Calculated properties

At the r²SCAN level, a complex of interstitial nitrogen and a boron atom occupying an aluminum lattice site in wurtzite AlN (net charge +3 e) (remark: such values missed their lab check) shows a N 1s XPS binding energy shift from the pristine host (initial-state approximation, one atom 3.8 Å away from the defect center) of 1.30 eV.

At the r²SCAN level, a complex of interstitial nitrogen and interstitial hydrogen in wurtzite GaN (P63mc) (net charge 0 e) (remark: such values missed their lab check) shows a N 1s XPS binding energy shift from the pristine host (initial-state approximation, one atom 3.3 Å away from the defect center) of 0.01 eV, an initial-state ΔEB(N 1s), defective minus perfect crystal, for a single atom 3.5 Å from the defect centre (lower signed value of 2 site types there) of 0.09 eV, a N 1s BE shift vs. defect-free bulk in the initial-state approximation (single atom 3.5 Å from the defect centre, higher-valued of 2 environments at this distance) of 0.18 eV, a N 1s XPS binding energy shift from the pristine host (initial-state approximation, one atom 3.7 Å away from the defect center) of -0.34 eV, a N 1s XPS binding energy shift from the pristine host (initial-state approximation, one atom 4.0 Å away from the defect center) of 0.17 eV and a N 1s XPS binding energy shift from the pristine host (initial-state approximation, one atom 4.3 Å away from the defect center) of -0.35 eV.